Within DFT-r2SCAN, PdAu (R-3m) is found to have a density of 15.56 g/cm³, an energy above competing phases of 37 meV/atom, a cohesive energy of 3.84 eV/atom and a states at Fermi level of 0.57 per eV per atom.
BiAl7Si16O42(O2)3 (P1) was studied in r²SCAN+rVV10, where its density equals 3.09 g/cm³, its energy above competing phases equals 95 meV/atom and its cohesive energy equals 6.19 eV/atom.
Er2GeS (I41/amd) was studied in DFT-r2SCAN, where its density equals 8.10 g/cm³, its energy above competing phases equals -26 meV/atom and its states at Fermi level equals 0.14 per eV per atom.
Ba6Y2Al4O15 (P2/c) was studied in DFT-r2SCAN, where its density equals 5.27 g/cm³, its energy above competing phases equals -16 meV/atom and its cohesive energy equals 6.19 eV/atom. As measured, Ba6Y2Al4O15 (monoclinic) has a density of 5.281 g/cm³ (X-ray density).
Within DFT-r2SCAN, ZrRhCu (Pnma) is found to have a density of 8.87 g/cm³, an energy above competing phases of 57 meV/atom, a cohesive energy of 5.53 eV/atom and a states at Fermi level of 0.50 per eV per atom.
Within DFT-r2SCAN, MnFe14Co (Cmmm) is found to have a density of 7.83 g/cm³, an energy above competing phases of 41 meV/atom, a cohesive energy of 4.58 eV/atom and a states at Fermi level of 0.60 per eV per atom.
MgHgSe2 (I-42d) was studied in DFT-r2SCAN, where its density equals 5.71 g/cm³, its energy above competing phases equals 17 meV/atom and its cohesive energy equals 2.66 eV/atom.
Y3VO6 (R-3) was studied in r²SCAN+U, where its density equals 5.05 g/cm³ and its energy above competing phases equals 22 meV/atom.
PrFeGe2O7 (P21/c) was studied in r²SCAN+U, where its density equals 5.37 g/cm³ and its energy above competing phases equals -3 meV/atom.
In2Se5 (Cc) was studied in r²SCAN+rVV10, where its density equals 5.35 g/cm³, its energy above competing phases equals 19 meV/atom and its cohesive energy equals 3.15 eV/atom.
Sc11Mg9Ni4 (Cmmm) was studied in DFT-r2SCAN, where its density equals 3.18 g/cm³, its energy above competing phases equals 11 meV/atom, its cohesive energy equals 3.45 eV/atom and its states at Fermi level equals 0.95 per eV per atom.
Within DFT-r2SCAN, Ba5Ti2N6 (P-1) is found to have a density of 5.50 g/cm³, an energy above competing phases of -51 meV/atom and a cohesive energy of 4.94 eV/atom.
Within DFT-r2SCAN, Co2Si-type Pd2Sn is found to have a density of 10.92 g/cm³, an energy above competing phases of -12 meV/atom, a cohesive energy of 4.35 eV/atom and a states at Fermi level of 0.36 per eV per atom. Experimentally, it has a density of 11.08 g/cm³ (paolovite, calculated from cell, X-ray).
Hf5Te (C2/m) was studied in DFT-r2SCAN, where its density equals 12.79 g/cm³, its energy above competing phases equals 161 meV/atom, its cohesive energy equals 5.81 eV/atom and its states at Fermi level equals 1.07 per eV per atom.
Mg5Hf3 (P-6m2) was studied in r²SCAN+rVV10, where its density equals 6.11 g/cm³, its energy above competing phases equals 26 meV/atom, its cohesive energy equals 3.62 eV/atom and its states at Fermi level equals 0.47 per eV per atom.
Within DFT-r2SCAN, GdFe4B (P6/mmm) is found to have a density of 8.18 g/cm³, an energy above competing phases of -7 meV/atom, a cohesive energy of 4.97 eV/atom and a states at Fermi level of 0.39 per eV per atom.
Cu2In2TeS3 (C2) was studied in r²SCAN+rVV10, where its density equals 5.26 g/cm³, its energy above competing phases equals 27 meV/atom and its cohesive energy equals 3.69 eV/atom.
skutterudite RhSb3 was studied in OFR2, where its density equals 7.85 g/cm³ and its states at Fermi level equals 0.00 per eV per atom. In the lab, it shows a density of 7.96 g/cm³ (X-ray density).
Lu3SbO7 (Cmcm) was studied in DFT-r2SCAN, where its density equals 9.01 g/cm³, its energy above competing phases equals -31 meV/atom and its cohesive energy equals 6.38 eV/atom.
Within DFT-r2SCAN, layered perovskite Sr2TiO4 is found to have a density of 5.01 g/cm³, an energy above competing phases of -11 meV/atom and a cohesive energy of 6.15 eV/atom. Experiment gives it a density of 4.7 g/cm³.
Within r²SCAN0, PdGa7Rh8F48 (P-1) is found to have a density of 5.22 g/cm³ and an energy above competing phases of 17 meV/atom.
Within DFT-r2SCAN, Mn3CoRu9 (P1) is found to have a density of 10.77 g/cm³, an energy above competing phases of 141 meV/atom, a cohesive energy of 5.40 eV/atom and a states at Fermi level of 0.86 per eV per atom.
Within DFT-r2SCAN, Mg31Ru32PbP32 (Cm) is found to have a density of 6.12 g/cm³, an energy above competing phases of 21 meV/atom, a cohesive energy of 4.48 eV/atom and a states at Fermi level of 0.40 per eV per atom.
Within r²SCAN+rVV10, BaAc5Se8 (I-4) is found to have a density of 7.61 g/cm³, an energy above competing phases of 5 meV/atom, a cohesive energy of 5.44 eV/atom and a states at Fermi level of 0.58 per eV per atom.